Calculated properties

Formula, Space group, Functional, Result
Tc₈Rh, "I4/mmm, #139", r2SCAN, total magnetic moment per atom 0.00 μB/atom
YZr3N4, Pm-3m, r2SCAN, "r2SCAN pairing gap variation over the Fermi surface, with spin-orbit correction if any 52 %; clean-limit London penetration depth (r2SCAN, with any spin-orbit correction) 35 nm; intrinsic coherence length ξ0 (r²SCAN, SOC-corrected where applicable) 89 nm; λep⟨(ħω)²⟩ in r²SCAN, including any correction for spin–orbit coupling 1026 meV²; Allen–Dynes logarithmic average frequency 30.3 meV"